First-principles data

Q: What does PBEsol give for Mn3N [P6322] (-1.6% biaxial strain in the (10-10) plane)?
A: The magnetic moment is 0.6 μ_B/atom.

Q: What does PET-OMat-S (machine-learned potential) give for HfNbCGe [P-3m1]?
A: The volume per atom is 15 Å^3/atom.

Q: What does MACE-MPA-0 (machine-learned potential) give for In2AuMg3 [P4/mmm]?
A: The ΔE_f is -0.3 eV/atom.

Q: What does PBEsol give for Co3Fe2Mn2 [Cm]?
A: The lattice parameter a is 16.21 Å, the lattice parameter b is 3.885 Å, the c lattice constant is 2.399 Å, the mass per unit volume is 8.839 g/cc, the mean nearest-neighbor separation is 2.374 Å and the lattice angle β of the conventional cell is 97.91 deg.

Q: What does HSE06 give for ReLi2I6 [P-31m] (remark: not the ground state)?
A: The max. atomic spin moment m_s is 2.434 μB.

Task: estimate the r²SCAN result for hexagonal diamond silicon [P63/mmc] (+1.5% shear strain between [11-20] and [0001]).
Answer: theoretical E_g (direct) 1.351 eV
In experiments on unstrained Si (phase not stated), the smallest direct gap is 3.4 eV (4 K).

Q: What does r²SCAN give for In4LuLa3 [P4/mmm]?
A: The N(E) within ~0.2 eV of E_F is 0.517 states/eV per atom.

Task: estimate the HSEsol result for GaAlHf6P [P-6].
Answer: N(E) within ~0.2 eV of E_F 0.402 states/eV per atom

Q: What does r²SCAN give for Zn3CuPt4 [I4/mmm] (-3% biaxial strain in the (110) plane)?
A: The (110) out-of-plane strain is 3.364 %.

Task: estimate the HSE06 result for hafnium orthosilicate (HfSiO4) [Cmmm] (-2.4% biaxial strain in the (010) plane).
Answer: effective mass of electrons 0.59 m_e

Task: estimate the r²SCAN result for GaOs2W [P4/mmm].
Answer: C13 271.6 GPa, C33 391.9 GPa, C44 166.1 GPa, isotropic Poisson ratio (VRH) 0.323, longitudinal acoustic velocity (polycrystalline average) 5.097 km/s and isotropic aggregate V_S 2.604 km/s

Q: What does HSE06 give for K2H4CoSe2O10 [P-1] (on the lattice of K2H4CoS2O10)?
A: The theoretical E_gap is 3.9 eV.